Formula, Symmetry, Case, Method, Remark, Result
KMgP, "P4/nmm, no. 129", -, DFT-HSE06, -, net magnetization 0.0 μ_B/atom
RbCrV2O7, "P2/c, no. 13", (100) face, r2SCAN+U, -, ionization potential 4.0 eV
MgZnSi2P4, I-4, -, DFT-r2SCAN, -, TD-DFT optical penetration depth δp at λ = 30.4 nm 125.2 nm; TD-DFT optical penetration depth δp at λ = 58.4 nm 38.0 nm; reflectivity at 30.4 nm (TDDFT) 0.15 %; reflectivity at 58.4 nm (TDDFT) 5.9 %
CoRu, "Pmma, no. 51", -, "r2SCAN+DMFT at 600 K with a fixed double counting, paramagnetic, with an assumed rate for phonons", with mostly assumed scattering, DMFT-calculated specific electrical resistance at 600 K 22 μΩ cm